Simulation summary

Al₁₈Nb₂₃Ta₅₉ metallic glass / DFT (r2SCAN) (remark: a learned potential made the glass; some cells are partly ordered; not converged) / S(300 K): 2.0 uV/K